First-principles data

Q: What does r²SCAN give for the Mössbauer hyperfine parameters of 197Au in Ba6RhAu2O [P2_1/c]?
A: The quadrupole splitting (Au) is 0.95 mm/s, the field gradient Vzz (Au) is 8.39 ×10²¹ V/m² and the field gradient's asymmetry (Au) is 0.63.

Task: estimate the r2SCAN + SOC result for Na4FeI6F [F-43m].
Answer: orbital moments (spins along c, Fe) 0.108 μB, orbital moments (spins along c, I) 0.026 μB, orbital moments (spins along a, Fe) 0.108 μB and orbital moments (spins along a, I) 0.025 μB

Q: What does HSE06 give for substitutional Mo on the As site in PbAs2O6 [P-31m]?
A: The transition level above valence band (0/-1) is 2.76 eV and the transition level below conduction band (0/-1) is 1.10 eV.

Task: estimate the HSE06 + SOC result for NaBeSb [P6_3/mmc].
Answer: undoped Seebeck coefficient with scattering by density of states (600 K) 888 μV/K

Q: What does r²SCAN give for the Mössbauer hyperfine parameters of 197Au in Sc4RhAgAu2 [R-3m]?
A: The quadrupole splitting (Au) is 0.02 mm/s.

Task: estimate the DD-RSH-CAM result for substitutional W on the Sb site in Ca2Sb2O7 (calcium pyroantimonate) [Imma] (site 4b, x/a = 0, y/b = 0, z/c = 0.5) (remark: further charges may be stable).
Answer: transition level below conduction band (+1/0) 1.25 eV

Task: estimate the r²SCAN result for Ba3TaO6 [C2/m].
Answer: spin wave stiffness 571 meV Å² and exchange stiffness 1.3 pJ/m

Task: estimate the r²SCAN result for the Mössbauer hyperfine parameters of 197Au in Au6In2Si [R-3m].
Answer: quadrupole splitting (Au) -1.11 mm/s, field gradient Vzz (Au) -9.89 ×10²¹ V/m² and field gradient's asymmetry (Au) 0.58